Calculated properties

| compound | space group | theory | result |
|---|---|---|---|
| CaAu2GaAl | P4/nmm | r2SCAN meta-GGA | hyperbolic bandwidth 0.00 eV; average interband contribution to Im(ε) in the 800–2500 nm range 41 |
| PdAgAu | C2/m | r2SCAN meta-GGA | CIE L* 82; a* 0.00; CIELAB b* 5; C* (CIELAB color) 5 |
| LaAuS | R$\bar{3}$m | r2SCAN+rVV10 | cell volume per atom 25.6 Å^3/atom |
| CsCoScSe$_{3}$ | Cmcm | r2SCAN+rVV10 | conduction-band effective mass 2.20 m0 |